Simulation summary

[HSE06] Zr2B [#160]: density of states within about 0.4 eV of the Fermi level = 0.532 states/eV per atom